| Compound | Space group | Theory | Calculated energy gap including spin-orbit interaction [eV] |
|---|---|---|---|
| Cu2LaSn2 | P21/m, no. 11 | DFT (r2SCAN) | 0.00 |
| Au5CaMg4 | P4/mmm, no. 123 | DFT (r2SCAN) | 0.00 |
| Ir3MgMo2 | P4/mmm, no. 123 | DFT (r2SCAN) | 0.00 |
| Sc4GePTe2 | P2/m | DFT (r2SCAN) | 0.00 |
| NiTe2Ti | Pmna, no. 53 | hybrid DFT (HSE06) | 0.00 |
| TaPdPt2 | Pmmn | DFT (r2SCAN) | 0.00 |
| Pt6Ga8Al | R-3 | DFT (r2SCAN) | 0.00 |
| AsBa6I3Te2 | C2/m, no. 12 | hybrid DFT (HSE06) | 0.00 |